Calculated properties

a calculation of the electrons' pair interaction (RPA screening on LDA's bands, with Morel-Anderson retardation) gives Fe2Si3 (P-3m1, No. 164) a Coulomb repulsion μ* for phonons of 25 meV of 0.13.
a calculation of the electrons' pair interaction (RPA screening on LDA's bands, with Morel-Anderson retardation) predicts that Ti6CN (P-31c, No. 163) has a Coulomb repulsion μ* for phonons of 25 meV of 0.13.
a calculation of the electrons' pair interaction (RPA screening on LDA's bands, with Morel-Anderson retardation) predicts that orthorhombic MoRuP has a Coulomb repulsion μ* for phonons of 25 meV of 0.13.